Simulation summary

4H-SiC in P63mc, interstitial C next to interstitial O, net spin 0 μB at charge +2 and 1 μB at charge +1 by r²SCAN + one-dimensional multiphonon theory with HSE06 coupling (remark: from an extrapolated curve; other routes probably dominate; such values missed their lab check badly, and real capture can be far faster) → direct multiphonon capture cross-section at 300 K (electron capture at charge +2) 1.2e-21 cm²
β-gallium(III) oxide in C2/m, Hf_Ga–Va_O center, Ga site with 6 O neighbours at a mean 2.00 Å and O site with 3 Ga neighbours at a mean 1.87 Å, magnetic moment 1 μ_B at q = +2 and 0 μ_B at q = +1, metastable configuration at q = +2 by HISS + one-dimensional multiphonon theory with HSE06 coupling (remark: one charge is never the lowest (negative U); the pair isn't bound at some charges; the host also self-traps holes; the repulsion is overstated; such values missed their lab check badly, and real capture can be far faster) → direct multiphonon capture cross-section at 300 K (hole capture at charge +1) 1.9e-21 cm²
alpha-quartz silicon dioxide in P3_221, N_O–F_i center, spin-polarized, total moment 1 μB at charge state +1 and 0 μB at charge state 0 by DD-r²SCAN + one-dimensional multiphonon theory with HSE06 coupling (remark: such values missed their lab check badly, and real capture can be far faster) → direct multiphonon capture cross-section at 300 K (hole capture at charge 0) 5.4e-20 cm²
ordered Hf0.5Zr0.5O2 in Pc, N_i center, N↑ − N↓ equivalent to 0 μB at q = +3 and 1 μB at q = +2, higher-lying local minimum at q = +2 by r²SCAN + one-dimensional multiphonon theory with HSE06 coupling (remark: the carrier changes its orbital on the way; one vibration describes it poorly; the host also self-traps holes; such values missed their lab check badly, and real capture can be far faster) → direct multiphonon capture cross-section at 300 K (hole capture at charge +2) 7.8e-24 cm²
sapphire (aluminum oxide), Ag_i center, N↑ − N↓ equivalent to 1 μB at q = 0 and 0 μB at q = -1, higher-lying local minimum at q = 0 by DD-r²SCAN + one-dimensional multiphonon theory with HSE06 coupling (remark: one charge is never the lowest (negative U); such values missed their lab check badly, and real capture can be far faster) → direct multiphonon capture cross-section at 300 K (electron capture at charge 0) 9.6e-15 cm²
α-gallium(III) nitride, Be_Ga–Ca_Ga center, spin-polarized, total moment 1 μB at charge state -1 and 0 μB at charge state -2 by DD-r²SCAN + one-dimensional multiphonon theory with HSE06 coupling (remark: the pair isn't bound at some charges; depends on where the coupling is taken; such values missed their lab check badly, and real capture can be far faster) → direct multiphonon capture cross-section at 300 K (electron capture at charge -1) 6.5e-23 cm²
cubic gallium(III) arsenide, Se_As–Va_As center, spin-polarized, total moment 1 μB at charge state +1 and 0 μB at charge state 0 by HSE06 + one-dimensional multiphonon theory (remark: one charge is never the lowest (negative U); one vibration describes it poorly; such values missed their lab check badly, and real capture can be far faster) → direct multiphonon capture cross-section at 300 K (hole capture at charge 0) 5.2e-15 cm², direct multiphonon capture cross-section at 150 K (hole capture at charge 0) 5.5e-15 cm², direct multiphonon capture cross-section at 450 K (hole capture at charge 0) 4.3e-15 cm², direct multiphonon capture coefficient at 300 K (hole capture at charge 0) 8e-08 cm³/s, activation energy of the capture cross-section near 300 K (hole capture at charge 0) -0.01 eV
wurtzite zinc(II) oxide in P6_3mc, C_O center, spin-polarized, total moment 3 μB at charge state +1 and 2 μB at charge state 0 by DD-r²SCAN + one-dimensional multiphonon theory with HSE06 coupling (remark: one charge is never the lowest (negative U); such values missed their lab check badly, and real capture can be far faster) → direct multiphonon capture cross-section at 300 K (hole capture at charge 0) 2.2e-18 cm²
cubic yttria, O_i center, spin-polarized, total moment 1 μB at charge state -1 and 0 μB at charge state -2 by r²SCAN + one-dimensional multiphonon theory with HSE06 coupling (remark: one charge is never the lowest (negative U); the host also self-traps holes; from an extrapolated curve; near or past the s-wave limit, so it only shows fast capture; depends on where the coupling is taken; such values missed their lab check badly, and real capture can be far faster) → direct multiphonon capture cross-section at 300 K (hole capture at charge -2) 6.7e-13 cm²
anatase (titania), N_O center, N↑ − N↓ equivalent to 1 μB at q = +2 and 0 μB at q = +1, higher-lying local minimum at q = +1 by HSE06 + one-dimensional multiphonon theory (remark: one charge is never the lowest (negative U); it has rearranged away from the named sites; a lower electronic state was found; one vibration describes it poorly; the host also self-traps holes; such values missed their lab check badly, and real capture can be far faster) → direct multiphonon capture cross-section at 300 K (hole capture at charge +1) 2.7e-22 cm², direct multiphonon capture cross-section at 150 K (hole capture at charge +1) 3.9e-23 cm², direct multiphonon capture cross-section at 450 K (hole capture at charge +1) 1.6e-21 cm², direct multiphonon capture coefficient at 300 K (hole capture at charge +1) 2.6e-15 cm³/s, activation energy of the capture cross-section near 300 K (hole capture at charge +1) 0.10 eV